Calculated properties

Crystal & Space group & Case & Theory & Remark & ω_max(Γ) [cm^-1] & experimental value \\
\hline
SrZn2O3 & Cmmm & - & GGA-PBEsol & without LO-TO splitting & 587 & - \\
ZrTi2Ni3Si3 & P3m1 & +3% biaxial strain in the (0001) plane, other dimensions held & r²SCAN & without LO-TO splitting & 341 & - \\
MoWNbTa & I4/mmm & - & MACE-MPA-0 (machine-learned potential) & without LO-TO splitting & 233 & - \\
Pt2PdZrSc2 & C2/c & under biaxial strain of +2% in the (001) plane & SevenNet-0 (machine-learned potential) & without LO-TO splitting & 185 & - \\
Ga4SrBa3Si4 & P-6m2 & uniaxial strain ∥ [0001]: -1.5% & PET-MAD-S 1.6 (machine-learned potential) & without LO-TO splitting & 351 & - \\
Y3MgN & Pm-3m & under biaxial strain of -3% in the (001) plane & PET-OMAD-S (machine-learned potential) & without LO-TO splitting & 423 & - \\
Al6CuRu & Cmmm & - & GGA-PBEsol & without LO-TO splitting & 382 & - \\
Na4Be4AsP3 & I4mm & at 6 GPa & r2SCAN+D4 & without LO-TO splitting & 627 & - \\
H4ZnO2Br2 & C2/m & - & GGA-PBEsol & without LO-TO splitting & 3394 & - \\
MgZr3N & Pmmm & at 4 GPa & MACE-MPA-0 (machine-learned potential) & without LO-TO splitting & 476 & - \\
HfMn2GeN4 & Cm & - & GGA-PBEsol & not the ground state; without LO-TO splitting & 799 & - \\
V2ScYO8 & I-4 & under biaxial strain of -1.5% in the (001) plane & r²SCAN & without LO-TO splitting & 856 & - \\
4H-Ge & - & uniaxial strain ∥ [11-20]: -2.4% & Tersoff (force field) & without LO-TO splitting & 344 & unstrained Ge (diamond type, Fd-3m): highest zone-centre phonon 301 cm⁻¹ (Raman scattering) \\
Mo6GeSi & Pm-3 & - & HSE & without LO-TO splitting & 329 & - \\
Sr2Zn3CdO6 & C2 & on the lattice of Ba2Zn3CdO6 & SevenNet-l3i5 (machine-learned potential) & without LO-TO splitting & 543 & - \\
Ga3Sr3Ge2SbO14 & P321 & - & MACE-MPA-0 (machine-learned potential) & without LO-TO splitting & 756 & - \\